Computed values

crystal & symmetry & theory & remark & total magnetic moment per atom [μB per atom] \\
\hline
Pb₂CaTeO₆ & P2₁/c, #14 & DFT-PBE & - & 0.00 \\
NiTaTlS₃ & Cmcm, #63 & r2SCAN+rVV10 & - & 0.00 \\
NiCoFeO4 & Imma & r2SCAN+U & - & 0.43 \\
SiNH₆ & R3̄m, #166 & r2SCAN+rVV10 & - & 0.00 \\
Ti₃ScS₆ & R3̄, #148 & DFT-r2SCAN & the magnetic order is undecided & 0.00 \\
CdI2-type TiCl2 & P-3m1 & DFT-r2SCAN & - & 0.00 \\
(SeO2)(Cl2)2 & Fdd2 & r2SCAN+D4 & - & 0.00 \\
ordered YBiTe₂.₅Se₀.₅ & R3̄m, #166 & r2SCAN+rVV10 & - & 0.00 \\
Sn₄InNbTh₃ & Cmcm, #63 & DFT-PBEsol & - & 0.00 \\
Pr3Ni4Ge4 & Immm & DFT-PBE & 4f moments left out & 0.00 \\
tripotassium phosphate (K₃PO₄) & Pmn2₁, #31 & DFT-PBE & - & 0.00 \\
TaPaRb₂Se₆ & P6₃mc, #186 & DFT-PBEsol & - & 0.00 \\
Cu₃Cl₄ & P4̄3m, #215 & r2SCAN+D3 & - & 0.14 \\
Au₂CaF₈ & I4/m, #87 & DFT-r2SCAN & - & 0.00 \\
Mg₃TeS₂ & P4₂/mnm, #136 & DFT-r2SCAN & - & 0.00 \\
ordered Rb₀.₅Na₀.₅FeO₂ & Pc, #7 & DFT-r2SCAN & - & 0.00 \\
Ta2RuB2 & P4/mbm & DFT-r2SCAN & - & 0.00 \\
Sr(OH)2 & Pnma & DFT-PBE & - & 0.00 \\
Co₃Fe₄Ge & R3̄m, #166 & DFT-PBE & - & 1.82 \\
NaBaBi & Pnma & DFT-PBE & - & 0.00 \\
RbCrSe₂O₈ & P3̄, #147 & DFT-r2SCAN & - & 0.00 \\
FeRh2O6 & P42/mnm & DFT-r2SCAN & - & 0.03 \\
ZrCeAs₄ & Pmc2₁, #26 & DFT-r2SCAN & - & 0.00 \\
FeTlBr₃ & Pnma, #62 & r2SCAN+U & - & 0.00 \\
IrTeI & P21/m & r2SCAN+D3 & - & 0.00 \\
HfHgCs₂O₄ & P4/mmm, #123 & DFT-r2SCAN & - & 0.00 \\
NaV2O4 & Pnma & r2SCANh & - & 0.00 \\
GaNd₃O₆ & Cmc2₁, #36 & DFT-HSE06 & 4f moments left out & 0.00 \\
RbYMg2Se4 & R-3m & r2SCAN+rVV10 & - & 0.00 \\
Ag2AuCl5 & P-1 & DFT-r2SCAN & - & 0.00 \\
Ru3As4Te2 & P21/c & DFT-r2SCAN & - & 0.00 \\
LiEuF3 & Pm-3m & DFT-r2SCAN & - & 1.40 \\